crystal  case  functional  result
gaseous As(NMe2)3⁺  doublet, cation of: tris(dimethylamino)arsine  ωB97X-D3(BJ)  centre-to-ligand As–N distance 1.799 Å; θ_N-As-N 104 deg
gaseous As(NH2)2⁺  singlet, cation of: diamidoarsenic  ωB97X-D3(BJ)  centre-to-ligand As–N distance 1.739 Å; θ_N-As-N 101 deg
gaseous As(NH2)⁻  doublet, anion of: amidoarsenic  ωB97X-D3(BJ)  arsenic–nitrogen distance 1.905 Å
gaseous As(NiPr2)3  -  PBE0-D3(BJ)  coordination bond length As-N, central atom to ligand 1.854 Å; intrinsic atomic orbital partial charge on the central arsenic 0.86 e; QTAIM atomic charge q(As) at the central atom 1.51 e